Calculated properties

PET-OMat-S (machine-learned potential) gives the (10-11) facet of Y4Ir2Pd (No. 166) (4.1 Å film) a γ_surf of 0.99 J m-2. LDA gives the (10-10) facet of MgAgCl3 (No. 162) (11.4 Å film) (remark: doubtful: it includes the strain energy of another functional's geometry) a γ_surf of 0.45 J m-2. PBEsol gives the (001) facet of MgY2 (No. 63) (5.4 Å film) a γ_surf of 0.95 J m-2. MS-B86bl predicts that the (010) surface of Au2Ag3 (Immm) (8.2 Å film) (remark: doubtful: it includes the strain energy of another functional's geometry) has a γ_surf of 0.95 J m-2. MACE-MPA-0 (machine-learned potential) predicts that the (100) facet of Ge2C (No. 119) (5.2 Å film) has a γ_surf of 1.06 J m-2. r2SCAN predicts that the (001) surface of Ni4AgS8 (F-43m) (4.8 Å film) has a γ_surf of 0.35 J m-2. PBEsol gives the (001) facet of MoIr2 (No. 141) (5.8 Å film) a γ_surf of 3.80 J m-2. PET-OMat-S (machine-learned potential) predicts that the (001) facet of Ba2Pb (No. 62) (5.3 Å film) has a γ_surf of 0.34 J m-2. HSE12 predicts that the (11-20) facet of CaYPt4In2 (No. 187) (11.3 Å film) (remark: doubtful: it includes the strain energy of another functional's geometry) has a γ_surf of 1.16 J m-2. SevenNet-0 (machine-learned potential) gives the (100) surface of LaRhPdSbAs (P4/nmm) (13.4 Å film) a γ_surf of 0.71 J m-2. PBEsol+U predicts that the (001) facet of Na2TiO3 (No. 15) (5.0 Å film) (remark: doubtful: it includes the strain energy of another functional's geometry) has a γ_surf of 0.90 J m-2. r2SCAN gives the (101) facet of α″-Fe8N (8.3 Å film) a γ_surf of 2.53 J m-2.